{"compound": "Cu2BeSiTe4", "space_group": "I-4", "method": "r2SCAN+rVV10", "magnetic moment [μB/atom]": 0.00}
{"compound": "wurtzite beryllium selenide", "system": "(11-20) surface plane", "method": "r²SCAN", "surface energy [J/m2]": 0.50}
{"compound": "Ag2BiCu4O8", "space_group": "I4/mmm", "method": "r²SCAN", "density [g/cm³]": 6.20, "energy above competing phases [meV/atom]": 88, "cohesive energy [eV/atom]": 3.71, "states at Fermi level [per eV per atom]": 0.33}
{"compound": "Sc2CO", "space_group": "Fd-3m", "system": "(100) surface plane", "method": "r²SCAN", "surface energy [J/m2]": 1.29}
{"compound": "BiIn16V15O64", "space_group": "P1", "method": "r²SCAN", "magnetic moment [μB/atom]": 0.00}
{"compound": "Li7Ti16N24", "space_group": "Pmmm", "method": "r²SCAN", "bulk modulus [GPa]": 215}
{"compound": "Cd4TeSe3", "space_group": "Pmm2", "method": "r2SCAN+rVV10", "density [g/cm³]": 5.66, "energy above competing phases [meV/atom]": 8, "cohesive energy [eV/atom]": 2.66}
{"compound": "KTa2W4N8", "space_group": "Pmm2", "method": "r²SCAN", "volume [Å³/atom]": 12.2}